Calculated properties

We ran r²SCAN+rVV10 on the reaction Ge-Se + HF → Ge-F + H-Se of one molecule with one Ge-Se bond in GeSe in non-crystalline form (one site picked for a low TS, d(Ge–Se) = 2.55 Å, CN(attacked Ge) = 2 Se, CN(leaving Se) = 2 Ge, θ(Ge–Se–Ge) = 107°, pre-reactive complex) (remark: a learned potential made the glass) and found that its Ge–Se distance (attacked atom to leaving atom) is 2.54 Å, its distance between the attacked Ge and the F of the molecule is 3.62 Å, its distance between the F of the molecule and the transferred H is 0.98 Å and its d(Se_leaving–H_transferred) is 2.98 Å.